Simulation summary

ordered Hf0.25Ti0.75O2 (space group C2/m, #12), uniaxial strain ∥ [001]: +0.75% by DFT-r2SCAN -> harmonic mean of the directional hole effective masses 2.585 m_0, energy difference ΔE with respect to the unstrained lattice 0.301 meV/atom, σ (uniaxial, tension positive) 1.186 GPa
K2Te (space group Fm-3m), +2.25% shear strain between [001] and [110] by DFT (LDA) (remark: doubtful) -> harmonic mean of the directional hole effective masses 6.391 m_0
SnSiO4 (space group P21), +1.2% uniaxial strain along [100] by DFT-PBEsol -> harmonic mean of the directional hole effective masses 4.510 m_0, energy difference ΔE with respect to the unstrained lattice 0.019 meV/atom, σ (uniaxial, tension positive) 0.331 GPa
HfTiV2O8 (space group Cm, #8) by DFT-r2SCAN (remark: doubtful) -> harmonic mean of the directional hole effective masses 5.036 m_0
SbY3O6 (space group R3, #146) by DFT-PBE -> harmonic mean of the directional hole effective masses 2.199 m_0
ordered Sn0.125Si0.875C (space group Pm, #6), -1.5% biaxial strain parallel to (001) by GFN1-xTB (tight binding) -> harmonic mean of the directional hole effective masses 1.160 m_0, energy difference ΔE with respect to the unstrained lattice 7.849 meV/atom, mean in-plane stress σ_∥ (positive = tensile) -7.463 GPa
rock-salt LiCl (space group Fm-3m) by DFT-PBE (remark: doubtful) -> harmonic mean of the directional hole effective masses 1.195 m_0
h-BN (space group P63/mmc, #194), uniaxial strain ∥ [1-100]: -0.8% by GFN1-xTB (tight binding) (remark: doubtful) -> harmonic mean of the directional hole effective masses 1.243 m_0
ordered WSe1.25Te0.75 (space group Cm, #8), shear strain of +3.6% between the [100] and [010] directions by PBE+D3(BJ) (remark: doubtful) -> harmonic mean of the directional hole effective masses 1.094 m_0
CsRbSiBrI5 (space group Imm2, #44), +2.4% equibiaxial strain in (001), other strain components zero by GLLB-SC (remark: doubtful) -> harmonic mean of the directional hole effective masses 1.093 m_0
Cs5RbF6 (space group P-3m1, #164) by PBE+D3(BJ) -> harmonic mean of the directional hole effective masses 3.241 m_0
ordered Cd0.625Mg0.375Te (space group Cm, #8) by DFT-PBE -> harmonic mean of the directional hole effective masses 0.262 m_0
Ge3Si3N8 (space group R3) by DFT-PBEsol (remark: doubtful) -> harmonic mean of the directional hole effective masses 1.482 m_0
SnCdSe2, sheet, +1.5% uniaxial strain along a shortest lattice vector by DFT-PBE -> harmonic mean of the directional hole effective masses 0.700 m_0, energy difference ΔE with respect to the unstrained lattice 0.788 meV/atom, uniaxial stress (tension positive) 0.353 N/m
GeBi2STe3, isolated sheet by DFT (LDA) -> harmonic mean of the directional hole effective masses 0.440 m_0
HfZr2TiO8 (space group I-42m), +0.8% uniaxial strain along [001] by DFT-PBE -> harmonic mean of the directional hole effective masses 1.712 m_0, energy difference ΔE with respect to the unstrained lattice 0.487 meV/atom, σ (uniaxial, tension positive) 1.912 GPa
ScY2Al2N5 (space group R3m), on the lattice of ScIn2Al2N5 by MS2 -> harmonic mean of the directional hole effective masses 3.419 m_0
SnHfO2S (space group P4/mmm, #123) by DFT-PBEsol -> harmonic mean of the directional hole effective masses 0.118 m_0
SnTi5N8 (space group R-3m, #166) by DFT-PBEsol -> harmonic mean of the directional hole effective masses 0.560 m_0
Cd4S2SeTe (space group Cm, #8), -3% equibiaxial strain in (001), other strain components zero by DFT-PBEsol -> harmonic mean of the directional hole effective masses 0.225 m_0, energy difference ΔE with respect to the unstrained lattice 20.20 meV/atom, mean in-plane stress σ_∥ (positive = tensile) -3.950 GPa
ordered Al0.25Ga0.75N (space group P3m1, #156), uniaxial strain ∥ [11-20]: -1.5% by DFT-PBEsol -> harmonic mean of the directional hole effective masses 0.519 m_0, energy difference ΔE with respect to the unstrained lattice 2.360 meV/atom, σ (uniaxial, tension positive) -4.550 GPa
InBAl2As4 (space group Pm, #6) by DFT-PBEsol -> harmonic mean of the directional hole effective masses 0.169 m_0
BaCaSn2O6 (space group P4/mmm, #123) by DFT-r2SCAN (remark: doubtful) -> harmonic mean of the directional hole effective masses 1.038 m_0
ordered Ga0.5Al0.5As (space group P3m1, #156) by LAK -> harmonic mean of the directional hole effective masses 0.227 m_0